Task: estimate the PET-MAD-S 1.6 (machine-learned potential) result for δ-tungsten mononitride (space group P-6m2) (+2% biaxial strain in the (0001) plane, other dimensions held) (remark: without LO-TO splitting).
Answer: highest optical phonon frequency at Γ 408 1/cm

Task: estimate the rev-vdW-DF2 result for AsB2N (space group P-6m2) (remark: without LO-TO splitting).
Answer: highest optical phonon frequency at Γ 1188 1/cm